Q: What does HSE06 on r2SCAN geometries give for an H atom (neighbours Ga at 1.65 Å (which has 3 O), Zn at 1.76 Å (3 O); nearest O at 2.56 and 2.62 Å) at an O vacancy holding one H (charge -1; as H on metal; the missing O was bonded to 1 In, 1 Ga and 1 Zn; nearest metals Ga at 1.8 Å, Zn at 2.1 Å, In at 2.3 Å, Zn at 2.9 Å and Zn at 3.2 Å) in low-density a-InGaZnO4 (ρ = 5.24 g/cm³) (remark: such values missed their lab check, which had only other elements; a learned potential made the glass; it may ionize in a larger cell; metals trap two of the electrons, and in HSE06 such forms are almost never as stable as charge +1)?
A: The ²H QCC (C_Q) is 0.083 MHz and the electric-field-gradient (EFG) asymmetry η is 0.18.

Task: estimate the r2SCAN+rVV10 result for H-terminated Si(110) (one H per top Si atom) with 2.4 HF per nm² adsorbed (1.25 nm² cell) (remark: a rebuilt layer, which a real surface needn't reach; from a provisional projection).
Answer: ICOHP(H-Si), mean for added H bonded to 1 Si -6.17 eV and mean H-Si bond order (ICOBI) for added H bonded to 1 Si 0.93

Task: estimate the DD-r2SCAN result for hafnium-site barium (Ba_Hf) in m-HfO2 (net spin 0 μB at charge 0 and 1 μB at charge -1) (remark: one charge is never the lowest (negative U)).
Answer: offset ΔQ of the potential energy curve minima for charge states 0 and -1 4.60 amu^½ Å and largest atomic displacement between the 0 and -1 charge states 0.44 Å

Task: estimate the PBE0-D3(BJ)/SMD//B3LYP-D4 result for the breaking of the Si-N bond by F⁻(aq) in silicon nitride modeled as the cluster Si(NHSiH3)(NH2)2-NHSiH3 (3 further explicit waters, etchant at 1 mol/L, associative path) (remark: this method missed its lab check; the change with temperature is unreliable; ωB97M-V's Si-N barriers are far below those from measured etch rates).
Answer: per-bond log10 TST rate (rate in s⁻¹) for 1 M etchant at T = 80 °C -1.2

Task: estimate the r2SCAN+rVV10 result for Mo(110)-(2×1)-O (0.5 ML, threefold hollow sites) after adsorption of 10.7 F atoms/nm² (1.12 nm² cell) (remark: a rebuilt layer, which a real surface needn't reach).
Answer: pre-modification mean Bader charge, lifted surface Mo bonded to 5 added F 0.62 e, Bader charge after modification (mean), lifted surface Mo bonded to 5 added F 2.68 e, avg. Mo–O backbond length, pre-modification (only bonds left intact, raised surface Mo with 5 added F attached) 2.049 Å and mean d(Mo–O) of intact back bonds after modification (lifted surface Mo bearing 5 added F) 1.823 Å

Q: What does r2SCAN+rVV10 give for a freestanding (001)-oriented ZrO2 thin film 6 cation layers thick, cut from the ferroelectric orthorhombic Pca2_1 phase (polar axis c, at -1.5% biaxial strain, with 1 × (OH⁻ added on the positive face and H⁺ added on the negative face) per 26 Å² cell) (remark: not checked against measurements)?
A: The E_surf (mean of both faces, relative to the equally strained crystal and free H2O at 0 K) is 1.4 J/m², the energy relative to the bulk monoclinic (P21/c) phase without strain and free H2O at 0 K is 441.5 meV per cation and the energy of the equally strained parent crystal relative to the unstrained bulk monoclinic (P21/c) phase is 57.5 meV per cation.

Task: estimate the r2SCAN on r2SCAN+rVV10 geometries result for a surface O atom (bonded to Si, and to Hf of the adsorbate; level with the adsorbate-free surface's top heavy atom) beside the adsorbed product of the step O-Hf(MeCp)2(OMe)* + O3 → O-Hf(MeCp)(OMe)(MeCpO3)* (earlier: Hf(MeCp)2Me(OMe) binds at O-H and loses Me as CH4) on α-cristobalite SiO2(101) with 4.9 Q³ silanols/nm² (coverage 0.61 per nm²) (remark: the product may have lower forms).
Answer: atoms-in-molecules (AIM) charge on O in the ground state -1.45 e and O Bader charge (core-hole state, incl. hole charge) -0.82 e

Q: What does DFT (r2SCAN) give for crystalline germanium (Fd-3m) with 2.0×10²⁰ cm⁻³ of arsenic impurities occupying 0.463% of the lattice sites (periodic array of neutral dopants, at the undoped r2SCAN lattice, no spin-orbit coupling, conduction band edge taken at L) (remark: the same calculation in HSE06 missed its lab check; the band edge that is followed isn't the host's outermost in this method)?
A: The calculated energy gap change of the dopant-free host with an equal number of excess electrons in a homogeneous neutralizing background is -0.002 eV.

Task: estimate the rev-vdW-DF2 result for the reaction Ru(tmm)(CO)3* → Ru(tmm)(CO)2* + CO* on Ru(0001) precovered with 1.9 tmm per nm² (1.59 nm² cell, tmm: trimethylenemethane) (remark: this method missed its lab check on clean surfaces' barriers; the clean surface's value is doubtful).
Answer: coverage-induced shift of the transition-state energy from its clean-surface value, both relative to the gas phase 0.05 eV

Task: estimate the r2SCAN+rVV10 result for the reaction C2H3O2* → CH3* + CO2 at a full inhibitor layer of acetic acid (bound by AcOH → C2H3O2* + ½ H2; 7.4 per nm²) on W(110) (clean surface) (1.48 nm² cell).
Answer: transition-state distance of the cleaved C-C bond 2.24 Å, shorter of the two scissile oxygen–tungsten bond distances at the transition state 2.08 Å, oxygen–tungsten distance in the transition state for the longer of the two such bonds broken in the reaction 2.12 Å and TS imaginary frequency (lower bound) 276 cm-1

Task: estimate the hybrid DFT (HSE06) result for interstitial H in alpha-Al2O3 [R-3c] (in its lowest form at each charge) (remark: not checked against measurements).
Answer: transition level ε(1+/1-) measured from the VBM 5.50 eV, pressure coefficient of the (+1/-1) transition level relative to the valence band maximum 6 meV/GPa and rate of change with pressure of EC − ET for the (+1/-1) level 45 meV/GPa

Q: What does rev-vdW-DF2 give for IrF3 adsorbed on the Al/Ir termination of IrAl(110) (remark: this method missed its lab check)?
A: The surface binding energy of the adsorbate, Eb (negative if bound) is -5.39 eV and the ΔEf (vs. Ir(s), HF(g), H2(g)) is 0.16 eV.

Q: What does HSE06 on r2SCAN geometries give for an O atom (bonded to 2 In and 1 Zn; 2.85 Å from the defect) at interstitial H (charge -1; as H on metal; nearest metals In at 1.9 Å, In at 1.9 Å, In at 2.4 Å, Zn at 2.7 Å and In at 3.0 Å) in amorphous mixed oxide of indium, gallium and zinc in the atomic proportions 10:1:1 (remark: such values missed their lab check; a learned potential made the glass; usually not the lowest form at this charge)?
A: The ¹⁷O NMR quadrupolar coupling parameter C_Q is 4.27 MHz.

Q: What does optB88-vdW//rev-vdW-DF2 give for the surface reaction Ti(NH)Br(ads) → Ti(HBr)N(ads) on TiN(100) with N/Ti termination (remark: this method puts whole depositions too far uphill)?
A: The reaction energy at infinite separation of the adsorbed species is 3.04 eV.

Task: estimate the hybrid DFT (HSE06) result for the tetragonal P42/nmc phase of ZrO2 with Ge on 6.25% of the cation sublattice and charge-uncompensated vacancies on 1.56% of the O sublattice (stress-free, one quasi-random Zr30Ge2O63 cell) (remark: not checked against measurements).
Answer: average ion-clamped dielectric constant ε∞ 4.74

Task: estimate the LAK + Boltzmann transport with a constant relaxation time result for L12 Ir3Zr [Pm-3m] (r2SCAN structure) (remark: the same calculation in r2SCAN missed its lab check on Hall coefficients for a constant mean free path).
Answer: ordinary Hall effect (OHE) coefficient at 295 K (weak field, negative for electrons) 2.47 ×10⁻¹⁰ m³/C